[HISS] Si vacancy near the SiO₂/4H-SiC(11-20) interface, 0.7 Å into the 4H-SiC from interface 2, at a site bonded to 3 C + 1 O, Fermi level at the VBM of 4H-SiC, against Si (remark: one site in one model; the defect moves or rebonds away from this site; includes a wider rearrangement of the stack; its rebonding leaves an atom further out short of a bond; not checked against measurements): formation energy (charge -1) = 6.85 eV
[rev-vdW-DF2] CH3C(CH)N adsorbed on Co/Si-terminated CoSi2(110) (remark: this method missed its lab check): formation energy (against CH4(g), NH3(g) and H2(g)) = 2.21 eV
[DD-PBE0] amorphous InGaZnO₄ (quenching rate = 270 K/ps) with one O atom replaced by F, site: O, original coordination: 2 Ga (1.90, 2.04 Å) + 2 In (2.12, 2.30 Å), Fermi level: CBM, reference states: ½F₂ and ½O₂ (remark: a learned potential made the glass; not checked against measurements; one site in one model; includes a lasting rearrangement of the glass): formation energy (charge +1) = -0.56 eV
[HISS] O interstitial near the amorphous HfO₂/amorphous InGaZnO₄ interface, 6.9 Å into the amorphous InGaZnO4 from interface 2, bonded to 1 In + 1 O + 1 Zn at charge 0, bonded to 1 Ga + 3 Zn at charge -2, Fermi level at the VBM of amorphous InGaZnO4, against O2 molecules (remark: one site in one model; includes a wider rearrangement of the stack; not checked against measurements): formation energy (charge -1) = 3.77 eV
[optB88-vdW//rev-vdW-DF2] Ru(acac)2 adsorbed on Al/Ru-terminated RuAl(110), acac: acetylacetonate (remark: the same calculation in rev-vdW-DF2 missed its lab check): formation energy (against Ru(s), CH4(g), H2O(g) and H2(g)) = 8.29 eV
[optB88-vdW//rev-vdW-DF2] Cu(C₂H₅) on the θ-CuAl₂(101) surface terminated by Al and Cu (remark: the same calculation in rev-vdW-DF2 missed its lab check): formation energy (against Cu(s), CH4(g) and H2(g)) = 1.21 eV
[DD-PBE0] extra H₂O molecule, whole or dissociated into two OH groups, in amorphous In-Ga oxide (In:Ga = 3:1), at a site beside a void where it rests at charge 0 as two hydroxyls, with O bonded to In at 2.06 Å, In at 2.16 Å, and O bonded to In at 2.17 Å, In at 2.21 Å, Fermi level at the conduction band minimum, against water vapour (remark: a learned potential made the glass; not checked against measurements, and a related check on crystals missed; without dispersion; one site in one model; includes a lasting rearrangement of the glass): formation energy (charge 0) = -0.90 eV
[r2SCAN] O_i in a-In-Zn-O (In:Zn = 1:3), site where the defect resides as a peroxide in charge state 0, first O coordinated by Zn (1.98, 2.00 Å), second O by Zn (1.99 Å) and In (2.14 Å), Fermi level at the conduction band minimum, relative to ½O₂ (remark: a learned potential made the glass; not checked against measurements, and a related check on crystals missed; a single hole may be bound too weakly; one site in one model; includes a lasting rearrangement of the glass): formation energy (charge -1) = 0.45 eV
[RPBE//rev-vdW-DF2] Si-terminated HfSi(210) (lattice constants b < c < a) with adsorbed SiClF (remark: the same calculation in rev-vdW-DF2 missed its lab check): formation energy (against HF(g), SiH4(g), HCl(g) and H2(g)) = -2.10 eV
[optB88-vdW//rev-vdW-DF2] HCO on Mo(110) with 3.6 preadsorbed PF₃ per nm², periodic surface cell of 1.12 square nanometres (remark: the same calculation in rev-vdW-DF2 missed its lab check on clean surfaces): formation energy (against CH4(g), H2O(g) and H2(g)) = 0.11 eV, change in adsorption energy from the clean surface (positive if weaker) = -0.04 eV
[HSE06] H_i near the interface of In₀.₅Ga₀.₅P grown pseudomorphically on GaAs(001), 7.1 Å into the GaAs from interface 1, bonded to 1 As + 1 Ga at charge +1, bonded to 1 Ga at charge -1, Fermi level at the VBM of GaAs, against H2 molecules (remark: one site in one model; not checked against measurements): formation energy (charge +1) = 0.81 eV, formation energy (charge 0) = 2.05 eV, formation energy (charge -1) = 2.42 eV
[HISS] H_i near the SiO₂/Si-strained Si₀.₅Ge₀.₅(001) interface, 0.4 Å into the amorphous SiO2 from interface 2, bonded to 1 Si at charge +1, bonded to 1 Si at charge -1, Fermi level at the VBM of Si0.5Ge0.5, against H2 molecules (remark: one site in one model; its rebonding leaves an atom further out short of a bond; not checked against measurements): formation energy (charge 0) = 1.38 eV
[rev-vdW-DF2] adsorbed CH₂C(O)O on Ir(100) (remark: this method missed its lab check): formation energy (against CH4(g), H2O(g) and H2(g)) = 1.77 eV
[r2SCAN+rVV10//rev-vdW-DF2] atomic C adsorbed on Al-terminated γ-TiAl(110) precovered with 17.5 Al per nm², periodic surface cell of 1.37 square nanometres (remark: the same calculation in rev-vdW-DF2 missed its lab check on clean surfaces; the slab's lower magnetic state isn't used): formation energy (against CH4(g) and H2(g)) = 2.48 eV, change in adsorption energy from the clean surface (positive if weaker) = 1.14 eV
[HSE06] N dopant at the O site of amorphous In-Zn-O with cation ratio In:Zn = 1:2, mean of 3 sites, defect anion surrounded by 2 In and 2 Zn, Fermi energy at the conduction band edge, with respect to 1/2 N₂ and 1/2 O₂ (remark: a learned potential made the glass; not checked against measurements, and a related check on crystals missed; a single hole may be bound too weakly): formation energy (charge 0) = 4.67 eV
[HSE06] interstitial H near the interface of Si3N4 on the polar faces of GaN, 2.7 Å into the amorphous Si3N4 from interface 1, the Ga face, (0001), of GaN against Si3N4, bonded to 1 N at charge +2, bonded to 1 Si at charge -1, Fermi level at the VBM of GaN, against H2 molecules (remark: one site in one model; the H stays a proton, with its electrons on the stack's own atoms; not checked against measurements): formation energy (charge 0) = 0.73 eV
[HSE06] interstitial O in amorphous In-Ga-Zn oxide (In:Ga:Zn = 3:1:2), at a site where it rests at charge 0 as a peroxide ion, with O bonded to Zn at 1.93 Å, In at 2.44 Å, and O bonded to In at 2.27 Å, In at 2.31 Å, In at 2.32 Å, Fermi level at the conduction band minimum, against ½O2 (remark: a learned potential made the glass; not checked against measurements, and a related check on crystals missed; one site in one model; includes a lasting rearrangement of the glass): formation energy (charge -2) = -1.00 eV
[HISS] an N vacancy near the interface of pseudomorphic Al0.5Ga0.5N on GaN(0001), 1.5 Å into the Al0.5Ga0.5N from interface 2, the N face, (000-1), of GaN against Al0.5Ga0.5N, at a site bonded to 2 Al + 2 Ga, Fermi level at the VBM of GaN, against N2 molecules (remark: one site in one model; not checked against measurements): formation energy (charge +3) = 0.21 eV, formation energy (charge +2) = 1.08 eV, formation energy (charge +1) = 1.89 eV, formation energy (charge 0) = 5.56 eV, formation energy (charge -1) = 9.50 eV
[r2SCAN+rVV10] Mo_Si near the amorphous SiO₂/MoS₂ monolayer heterointerface, 6.9 Å into the amorphous SiO2 from interface 2, at a site bonded to 4 O, Fermi level at the VBM of monolayer MoS2, against bcc Mo and Si (remark: one site in one model; not checked against measurements): formation energy (charge +1) = 4.41 eV, formation energy (charge 0) = 4.89 eV
[HISS] a Si vacancy near the interface of SiO2 on Si(111), 4.7 Å into the Si from interface 2, at a site bonded to 4 Si, Fermi level at the VBM of Si, against Si (remark: one site in one model; a nearby site is lower; a lower state of another sort isn't counted; includes a wider rearrangement of the stack; its rebonding leaves an atom further out short of a bond; not converged with the cell's size; not checked against measurements): formation energy (charge +2) = 4.13 eV
[rev-vdW-DF2] CH2CH2OH adsorbed on Ru(0001) precovered with 1.3 dmpd per nm², 1.59 nm² cell, dmpd: 2,4-dimethylpentadienyl (remark: this method missed its lab check on clean surfaces): formation energy (against CH4(g), H2O(g) and H2(g)) = 1.36 eV
[RPBE//rev-vdW-DF2] SiH3SiHSiH3 adsorbed on Si-terminated NbSi2(10-12) precovered with 16.3 F per nm², 1.53 nm² cell (remark: the same calculation in rev-vdW-DF2 missed its lab check on clean surfaces; the surface itself rearranges; the layer rearranges into a lower form than its reference; the layer has a lower arrangement that the search missed; may include a further rebuilding of the surface): formation energy (against SiH4(g) and H2(g)) = 0.75 eV
[optB88-vdW//rev-vdW-DF2] SiH₃ adsorbed at 1.8 C₆H₆ nm⁻² precoverage on the Si-terminated tetragonal MoSi₂(112) surface, periodic surface cell of 1.65 square nanometres (remark: the same calculation in rev-vdW-DF2 missed its lab check on clean surfaces; an adsorbed state may be short-lived): formation energy (against SiH4(g) and H2(g)) = -0.64 eV
[r2SCAN] Zn substituting for Si near the a-SiO₂/a-InGaZnO₄ interface, 5.7 Å into the amorphous SiO2 from interface 2, at a site bonded to 4 O, Fermi level at the VBM of amorphous InGaZnO4, against hcp Zn and Si (remark: one site in one model; includes a wider rearrangement of the stack; not checked against measurements): formation energy (charge -2) = 11.12 eV
[r2SCAN] H interstitial near the a-SiO₂/β-Ga₂O₃(-201) interface, 1.6 Å into the amorphous SiO2 from interface 2, bonded to 1 O at charge +1, bonded to 1 Ga at charge -1, Fermi level at the VBM of β-Ga2O3, against H2 molecules (remark: one site in one model; not converged with the cell's size; its depth differs with its charge; not checked against measurements): formation energy (charge +1) = -2.78 eV
[HISS] interstitial Cl in amorphous In-Ga-Zn-O with an In:Ga:Zn atomic ratio of 1:1:2, at a site hosting a chloride anion at q = -1, Cl coordinated to two Zn (2.34 Å, 2.38 Å), EF = EC, ½Cl₂ reference (remark: a learned potential made the glass; not checked against measurements; one site in one model): formation energy (charge -1) = -2.11 eV
[r2SCAN+rVV10//rev-vdW-DF2] HfH(NH2)Cl adsorbed on Hf/N-terminated HfN(100) (remark: the same calculation in rev-vdW-DF2 missed its lab check): formation energy (against Hf(s), HCl(g), NH3(g) and H2(g)) = -4.63 eV
[RPBE//rev-vdW-DF2] adsorbed SiH₂I on the Si-terminated (111) surface of C54-phase TiSi₂ at a N(CH₃)₂ precoverage of 3.7 nm⁻², periodic surface cell of 1.36 square nanometres (remark: the same calculation in rev-vdW-DF2 missed its lab check on clean surfaces): formation energy (against SiH4(g), HI(g) and H2(g)) = 0.07 eV, change in adsorption energy from the clean surface (positive if weaker) = 0.86 eV
[HSE06] interstitial O near the interface of Al2O3 on Si(001), 5.2 Å into the amorphous Al2O3 from interface 2, the lower (001) face of Si against Al2O3, bonded to 2 Al + 1 O at charge 0, bonded to 3 Al at charge -2, Fermi level at the VBM of Si, against O2 molecules (remark: one site in one model; its depth differs with its charge; not checked against measurements): formation energy (charge -2) = -1.49 eV
[optB88-vdW//rev-vdW-DF2] SiH₃SiHSiH₃ adsorbed on the Si-terminated (111) face of NiSi₂ after preadsorption of 1.7 PF₃ species per nm², periodic surface cell of 1.15 square nanometres (remark: the same calculation in rev-vdW-DF2 missed its lab check on clean surfaces; an adsorbed state may be short-lived): formation energy (against SiH4(g) and H2(g)) = -1.11 eV, change in adsorption energy from the clean surface (positive if weaker) = -0.22 eV
[HISS] interstitial H atom near the interface of Al₂O₃ with Al₀.₂₅Ga₀.₇₅N(0001), 2.4 Å into the Al0.25Ga0.75N from interface 2, the N face, (000-1), of Al0.25Ga0.75N against Al2O3, bonded to 1 N at charge +1, bonded to 2 Al + 1 Ga at charge -1, Fermi level at the VBM of Al0.25Ga0.75N, against H2 molecules (remark: one site in one model; not checked against measurements): formation energy (charge +1) = -2.21 eV, formation energy (charge 0) = 3.06 eV, formation energy (charge -1) = 5.34 eV
[RPBE//rev-vdW-DF2] SiHCl₂ adsorbed on the Si-terminated (011) surface of MnP-type RhSi (axes b < a < c) with 8.8 Cl per nm² adsorbed beforehand, periodic surface cell of 1.58 square nanometres (remark: the same calculation in rev-vdW-DF2 missed its lab check on clean surfaces; the layer rearranges into a higher form than its reference, and a lower one may exist; an adsorbed state may be short-lived): formation energy (against HCl(g), SiH4(g) and H2(g)) = 0.00 eV, change in adsorption energy from the clean surface (positive if weaker) = 2.01 eV